DFT results

Task: estimate the HSE06 result for InGa2Al3As6 (P3m1) (ε_[11-20] = -0.8%, uniaxial).
Answer: lattice constant a 4.051 Å, lattice constant c 20.06 Å, density 4.600 g/cm³, mean distance to the nearest neighbour 2.470 Å, longest distance from As to its first shell of neighbours 2.633 Å and mean transverse strain 0.405 %

Task: estimate the CAM-B3LYP result for stibnite Sb2S3 (Pnma).
Answer: calculated smallest direct gap 4.518 eV
Measurements on it find a smallest direct gap of 1.72 eV (single crystal, direct, optical absorption).

Q: What does PBEsol give for BaMn3O4 (Cmmm) (cell parameters taken from BaCu3O4)?
A: The mean distance to the nearest neighbour is 2.026 Å and the mean distance from the Mn site to its 4 nearest neighbours is 1.925 Å.

Task: estimate the r2SCAN result for TiMn2 (Fd-3m) (up-up-down-down antiferromagnetic order) (remark: doubtful: it includes the strain energy of another functional's geometry).
Answer: energy relative to the parallel start -13.41 meV per Mn atom

Task: estimate the HISS result for GeSe (P63/mmc) (+2.4% (10-10) biaxial strain, out-of-plane dimension fixed).
Answer: density of states within about 0.2 eV of the Fermi level 0.023 states/eV per atom, energy relative to the unstrained cell 11.46 meV/atom and mean in-plane stress, positive in tension 3.244 GPa

Task: estimate the HSE06 result for CdLa2MnO6 (R-3) (cell parameters taken from MgLa2MnO6).
Answer: largest spin moment on one atom 2.631 μB

Task: estimate the PET-MAD-S 1.6 (machine-learned potential) result for ordered Zr0.5Ti0.5SnSe (P4mm) (remark: without LO-TO splitting).
Answer: top optical phonon 263 cm-1

Q: What does N12 give for ordered In0.5Al0.5P0.25Sb0.75 (P-4m2)?
A: The mean electron mass is 0.06 m_e.

Task: estimate the PBEsol result for CaZrN2 (R-3m).
Answer: calculated smallest direct gap 0.980 eV

Q: What does rVV10 give for NiTa2F12 (P-1)?
A: The lowest optical phonon at the zone centre (negative if imaginary) is 65.03 cm⁻¹.

Q: What does LDA give for WHf2O6 (C2) (remark: doubtful: it includes the strain energy of another functional's geometry)?
A: The energy of formation is -2.81 eV/atom.

Q: What does PBEsol give for W2AlPt (Pmmm) (remark: without LO-TO splitting)?
A: The top optical phonon is 349 cm-1.

Task: estimate the PBEsol result for Au4Pt3 (Imm2) (cell parameters taken from Ru4Pt3).
Answer: mean distance to the nearest neighbour 2.687 Å and mean distance from the Au site to its 12 nearest neighbours 2.711 Å

Task: estimate the HSE06+D3 result for fcc Ar (Fm-3m) (1.5 GPa).
Answer: volume 32.3 Å³/atom

Q: What does HSE06 give for La2Co2Si (R-3m)?
A: The density of states within about 0.2 eV of the Fermi level is 0.741 states/eV per atom.

Q: What does HISS give for EuMgBi2 (I4/mmm)?
A: The net moment is 1.75 μB/atom.